An O atom (bonded to 2 In and 1 Zn; 3.94 Å from the defect) at an O vacancy holding one H (charge +1; as H on metal; the missing O was bonded to 2 In and 1 Ga; nearest metals Ga at 1.7 Å, In at 2.0 Å, In at 2.4 Å, Ga at 3.3 Å and Zn at 3.8 Å) in low-density amorphous structure of InGaZnO4 at 4.75 grams per cubic centimetre was studied in r2SCAN (remark: not checked against measurements; a learned potential made the glass; without the cell's charged background, about 0.2 eV higher per unit of positive charge; with the core hole its sign may differ), where its initial-state contribution to the O 1s binding energy shift from the average over O atoms in the defect-free film equals 0.33 eV and its initial-state chemical shift of the O 1s XPS binding energy from the same atom's defect-free value equals 0.44 eV.

Within r2SCAN, an O atom (bonded to 1 In, 1 Ga and 1 Zn; 2.92 Å from the defect) at interstitial H (charge +1; as a hydroxyl; nearest metals Zn at 2.5 Å, In at 2.5 Å, In at 2.6 Å, Ga at 2.7 Å and In at 3.1 Å) in amorphous In-Ga-Zn oxide (In:Ga:Zn = 2:1:1) (remark: not checked against measurements; a learned potential made the glass; without the cell's charged background, about 0.2 eV higher per unit of positive charge; with the core hole its sign may differ) is found to have an initial-state contribution to the O 1s binding energy shift from the average over O atoms in the defect-free film of 0.11 eV and an initial-state chemical shift of the O 1s XPS binding energy from the same atom's defect-free value of 0.23 eV.